Crystal	Case	Method	Nearest-neighbour distance from adsorbate Ni to surface Ni [Å]	Shortest C–Ni bond length between adsorbate and surface [Å]	Shortest H–Ni bond length between adsorbate and surface [Å]	Shortest Cl–Ni bond length between adsorbate and surface [Å]	d(Ni–C) in the adsorbate [Å]	d(C–H) in the adsorbate [Å]
Ni(tmeda)(CH3)Cl adsorbed on Ni(111)	tmeda: tetramethylethylenediamine	rev-vdW-DF2	2.44	2.06	1.75	2.25	1.95	1.19